Simulation summary

1. amorphous oxide with a metal composition of In:Ga:Zn = 1:2:1, Ga atom (bonded to 5 O; to 4 O without the defect; 2.84 Å from the defect) at interstitial H (charge -1; as a hydroxyl; nearest metals In at 2.6 Å, In at 2.6 Å, Ga at 2.7 Å, Ga at 2.8 Å and Ga at 3.0 Å): r2SCAN (remark: such values missed their lab check; a learned potential made the glass; metals trap two of the electrons, and in HSE06 such forms are almost never as stable as charge +1; includes a lasting rearrangement of the glass; the sign means little, as η is near 1) quadrupole coupling C_Q of ⁷¹Ga -24.4 MHz, field-gradient asymmetry η 0.98
2. reaction Ni(CH$_{2}$CHCH$_{2}$)$_{2}$* → Ni(CH$_{2}$CHCH$_{2}$)(CH$_{2}$CHCH)* + H* on Ni-terminated δ-Ni$_{2}$Si(100) (axes b < a < c) precovered with 4.8 I per nm², 1.05 nm² surface supercell: harmonic transition-state theory on RPBE//rev-vdW-DF2 (remark: may be too fast, as any rise to the separated fragments isn't counted) log10 of the reaction probability per collision from the gas (300 °C, if the layer doesn't block it) -26.7
3. lone W adatom on the Ge-alloyed Ta(110) surface, with Ge in 25% of top-layer sites: RPBE (remark: not checked against measurements; a lower route may have been missed; a lower site may have been missed; the adatom is metastable, as it's lower once it enters or rearranges the surface; it may sink or react before it hops; probably depends on the cell's size; the clean slab's structure differs between functionals; the added element's arrangement is assumed) hopping diffusion barrier in the easiest direction 1.407 eV
4. hexagonal BN, C on the N site, total magnetic moment 1 μB for q = 0 and 0 μB for q = -1: r2SCAN mass-weighted displacement ΔQ between the charge states (0/-1) 0.40 amu^½ Å, largest displacement of an atom between the charge states (0/-1) 0.05 Å